DFT results

clean NiSi(010) surface (indexed in Pnma with b as the shortest axis), surface Si atom (bonded to 4 Ni and Si, and to F of the adsorbate; 0.1 Å above the adsorbate-free surface's top heavy atom) beside reacted SiMe3F (split into C3H9Si (on Si) and F (on Si)), adsorbate coverage of 0.89 per nm² by r2SCAN+rVV10 (remark: the thin slab distorts; the surface is metastable, as it has a lower form; other products may be lower) => min. Si-Ni bond distance 2.26 Å, longest Si–Ni bond 2.44 Å, Si–Si bond length 2.47 Å, Si(surface)-F(adsorbate) bond distance 1.62 Å